{"formula": "NaInV2Cl6", "sg": "P312", "xc": "r2SCAN", "calculated density [g/cm³]": 3.03, "formation energy ΔEcp relative to the most competing phases [meV atom⁻¹]": 59, "cohesive energy Ec [eV per atom]": 3.65}
{"formula": "VOF", "sg": "P21/c", "xc": "r2SCAN+rVV10", "calculated density [g/cm³]": 4.77, "formation energy ΔEcp relative to the most competing phases [meV atom⁻¹]": 32, "cohesive energy Ec [eV per atom]": 5.86, "experiment": "VOF (rutile, P42/mnm): density = 4.46 g/cm³ (directly observed density)"}
{"formula": "ReF4", "sg": "P2/c", "xc": "r2SCAN", "calculated density [g/cm³]": 5.91, "cohesive energy Ec [eV per atom]": 4.34, "experiment": "ReF4 (tetragonal): density = 7.49 g/cm³ (298 K)"}
{"formula": "Ti2TaOs2Ir", "sg": "P-3m1", "xc": "PBE", "calculated density [g/cm³]": 15.26, "formation energy ΔEcp relative to the most competing phases [meV atom⁻¹]": 116, "cohesive energy Ec [eV per atom]": 7.69, "total DOS at the Fermi energy [per eV per atom]": 1.43}